titanous chloride [C2/c] by r²SCAN+U+rVV10 -> hole mass (at 18° from [10−1]) 7.7 m_e, hole mass (along b) 9.3 m_e, hole mass (at 16° from [101]) 31 m_e
CsRb₂AgF₄ [Cmcm] by DFT-r2SCAN -> energy of formation -2.41 eV/atom
Nowotny–Juza lithium zinc nitride by r²SCAN + spin-orbit coupling -> valence split off energy 0.022 eV, valence spin splitting 0.00 meV, conduction spin splitting 0.00 meV
ordered Ba₀.₅Ca₀.₅S [R3̄m] by r²SCAN+rVV10 -> nearest neighbours (Ca–S) 2.91 Å, nearest neighbours (Ba–S) 3.13 Å
Ca₃Mg₂In₄ [C2/m] by DFT-r2SCAN -> width of hyperbolic range 0.00 eV, mean interband ε2 from 800 to 2500 nm 34
ordered Sr₀.₅Ca₀.₅AuSb [P3̄m1] by r²SCAN+rVV10 -> reflectance (450 nm) 50 %, reflectance (550 nm) 52 %, reflectance (633 nm) 50 %, reflectance (650 nm) 50 %
Zr₂Rh₃In₂ [R3̄m] by DFT-r2SCAN -> calculated band gap 0.00 eV
Hf2Pt9Bi [P4/mmm] by DFT-r2SCAN -> resistivity times mean free path along worst axis 67.0 ×10⁻¹⁶ Ω m²
La5Ti2O12 [C2/m] by DFT-r2SCAN -> elastic constant (C46) 6.2 GPa
SrFeIrO5 [P-1] by r²SCAN+U -> gap slope with pressure -4.7 meV/GPa, calculated gap slope with log volume 0.34 eV, calculated least direct gap slope with log volume -0.15 eV, log moment slope with log volume 0.07, hydrostatic bulk modulus 72.7 GPa
K₃NdSm₂S₆ [C2/m] by r²SCAN+rVV10 -> mean electron mass 0.56 m_e
Ni(SO₄)₂ [R3] by r²SCAN+U -> mean Bader basin volume (Ni) 8.6 Å³, mean Bader basin volume (S) 3.6 Å³, mean Bader basin volume (O) 16.2 Å³